Calculated properties

| formula | space group | system | theory | remark | result |
|---|---|---|---|---|---|
| Al₅PAsSb₃ | Imm2 | (010)-oriented surface, 6.3-Å-thick slab | GGA-PBEsol | doubtful | vacuum work function 4.9 eV |
| ScCo₄Al | F-43m | Ga_Co center, substitution level 1/16 | GGA-PBEsol | doubtful | total spin magnetic moment of the cell 12.49 μB |
| Sr₂IrGa₂ | C2/m | V_Ga⁰ center (9-fold site), cell size N_atoms = 30 | mBEEF | - | DOS within ~0.4 eV of EF 0.644 states/eV per atom |
| Al₂PAs | I-42d | (110)-oriented surface, 3.9-Å-thick slab | MACE-MPA-0 (machine-learned potential) | - | specific surface energy 0.7 J/m2 |
| V₃Ir₅ | Amm2 | Rh_Ir center (site 2 of 3), substitution level 1/20 | r²SCAN | - | DOS within ~0.4 eV of EF 0.796 states/eV per atom |
| GdNbO₄ | I4₁/a | (001)-oriented surface, 5.5-Å-thick slab | N12 | - | magnetic moment 1.2 μB/atom |
| FeSeS | P213 | neutral Se vacancy, 24-atom cell, from the pure elements | r²SCAN | - | energy of formation 3.1 eV |
| La₂Ir | - | (10-10) slab, approx. thickness 11 Å, Lu instead of the outermost La | HSE | - | theoretical bandgap 0.0 eV |
| Rh₃Co₇ | Amm2 | (110)-oriented surface, 3.9-Å-thick slab | GGA-PBEsol | - | vacuum work function 4.7 eV |
| Al₄Zr₃O₁₂ | R-3 | - | SevenNet-l3i5 (machine-learned potential) | - | average volume per atom 11 Å3/atom |
| Hf₆ZnSn₂ | - | (10-10) slab, thickness: approx. 13 Å, indexing: ordered cell, substitution: Sb for outermost Sn | LDA | - | vacuum work function 3.8 eV |
| Ag₅In₃ | P3m1 | V_Ag⁰ center (site 1 of 5), silver-rich, 32 atoms/cell | PET-OMAD-S (machine-learned potential) | - | energy of formation 0.7 eV |